Calculated properties

At the PBEsol on rescaled r2SCAN geometries level, a free-standing 3.06 nm thick (111) film of NiAl (space group Pm-3m) (37 atomic layers, both faces Al-terminated, 300 K, current along [10-1]) (remark: not checked against measurements) shows a conductance per unit width in the ballistic limit (Fermi energy shifted by -0.2 eV) of 29.0 G₀/nm, a conductance per unit width in the ballistic limit (Fermi energy shifted by -0.1 eV) of 26.8 G₀/nm, a conductance per unit width in the ballistic limit (Fermi energy shifted by +0.1 eV) of 27.8 G₀/nm and a conductance per unit width in the ballistic limit (Fermi energy shifted by +0.2 eV) of 27.1 G₀/nm.
At the rev-vdW-DF2//r2SCAN+rVV10 level, the reaction Ru(tmm)(CO)3 → Ru(CO)3* + tmm* (Ru(tmm)(CO)3 = tricarbonyl(trimethylenemethane)ruthenium) on disordered RuO2 on Ru(0001) with an OH density of 3.8 nm⁻² (ruthenium native-oxide model) (supercell area of 1.57 nm²) (remark: r2SCAN+rVV10 missed its lab check on barriers; its electronic state is in doubt; one patch of a glass that a learned potential made) shows an energy of the transition state with respect to the separated reactants of 1.17 eV.